Computed values

Cu₂ZrP₂ (space group P3̄m1, No. 164) by r2SCAN+rVV10 -> net magnetization 0.00 μB/atom